First-principles data

DFT (PBEsol) predicts that the band of the Si-O stretch of OH bonded to Si (mixed with the motion of the slab's own bonds; 4 modes per cell) at the reacting site before the step O-H* + SiMe3(NC4H8) → O-SiMe2(NC4H8)* + CH4 on a-SiO2 with 4.1 surface OH sites per nm² (A_cell = 1.5 nm²) (remark: such values missed their lab check in r2SCAN+rVV10; one small patch, and a learned potential made the glass) has a harmonic wavenumber (intensity-weighted mean) of 960 cm-1.